Calculations on a (110)-oriented tetragonal MoPt<sub>5</sub>Cu<sub>4</sub> surface [No. 123] (7.8 Å film) with DFT-PBEsol yield a DOS near E<sub>F</sub> (about ±0.2 eV) of 0.801 states/eV per atom. With DFT-r2SCAN, we obtain for Y substituting for Sr (3-fold site) in Sr5Bi3 [P63/mcm] (1 in 20) a substitution energy E<sub>sub</sub> of 0.71 eV. With DFT-r2SCAN, we obtain for Cd on the Zn site (Cd<sub>Zn</sub>) in tetragonal BeZnSi<sub>2</sub>P<sub>4</sub> [No. 82] (1 in 5) a unit cell dimension a of 5.265 Å, a c of 10.37 Å, a mean dopant-site bond length (CN = 4) of 2.485 Å and a relative change in mean atomic volume of 1.244 %. Calculations on Al substituting for Cd (site 1 of 3) in Cd3HgZn2S6 [P3m1] (1 in 12) with DFT-HSE06 (remark: doubtful: it includes the strain energy of another functional's geometry) yield a substitution energy E<sub>sub</sub> of 0.09 eV. Calculations on a sheet of CrSiTe3 [R-3] (1 layer) with r2SCAN+D3(BJ) yield an electron affinity χ of 4.44 eV. With MACE-MPA-0 (machine-learned potential), we obtain for a neutral Sr vacancy (V<sub>Sr</sub>) (site 1 of 2) in trigonal Sr<sub>3</sub>TiAl<sub>2</sub>O<sub>9</sub> [No. 164] (45-atom cell, from the pure elements) a ΔE<sub>f</sub> of 8.41 eV. Calculations on a (100)-oriented tetragonal ThPd<sub>2</sub>Ge<sub>2</sub> surface [No. 139] (8.5 Å film) with MACE-MPA-0 (machine-learned potential) yield a specific surface energy of 1.25 J m⁻². Calculations on rhombohedral BaMgZn<sub>2</sub> [No. 166] with DFT-PBEsol yield an elastic constant C<sub>33</sub> of 47.15 GPa, an elastic constant C<sub>44</sub> of 5.13 GPa and a Poisson's ratio (Hill) of 0.340. With DFT-PBEsol, we obtain for NaCl-type InAs (remark: doubtful) a DOS near E<sub>F</sub> (about ±0.4 eV) of 0.434 states/eV per atom. With DFT-r2SCAN, we obtain for tetragonal FeIn<sub>2</sub>S<sub>4</sub> [No. 121] a maximum atom-resolved spin moment of 3.382 μB. Calculations on Cd4HgS5 [Imm2] with DFT-r2SCAN yield a computed smallest valence-to-conduction band gap at the same k-point of 1.095 eV. With DFT-r2SCAN, we obtain for a neutral K vacancy (V<sub>K</sub>) (site 1 of 2) in trigonal K<sub>3</sub>TiNb<sub>2</sub>O<sub>9</sub> [No. 164] (30-atom cell, from the pure elements) a ΔE<sub>f</sub> of 5.14 eV. With DFT (LDA), we obtain for cubic Cr<sub>23</sub>C<sub>6</sub> [No. 225] a DOS near E<sub>F</sub> (about ±0.4 eV) of 0.859 states/eV per atom. Calculations on Rh on the Sn site (Rh<sub>Sn</sub>) in orthorhombic Sr<sub>2</sub>SnO<sub>4</sub> [No. 64] (1 in 4) with r2SCAN+rVV10 yield a net spin magnetic moment per cell of 1 μB and a maximum atom-resolved spin moment of 0.582 μB. Calculations on a neutral Rb-on-Cs antisite (Rb<sub>Cs</sub>) in hexagonal CsRbLa<sub>2</sub>O<sub>4</sub> [No. 187] (32-atom cell) with DFT-HSE06 yield a computed largest energy gap near the Fermi level of 4.405 eV and a computed HOMO-LUMO gap of 4.405 eV. Calculations on a neutral P vacancy (9-fold site) in CaRu6P4 [P-6m2] (33-atom cell) with DFT-PBEsol yield a DOS near E<sub>F</sub> (about ±0.4 eV) of 0.765 states/eV per atom.